SCAN run on HfNbV2Se8 (space group P2/m) (remark: doubtful: it includes the strain energy of another functional's geometry) finished: formation enthalpy = -0.8 eV atom⁻¹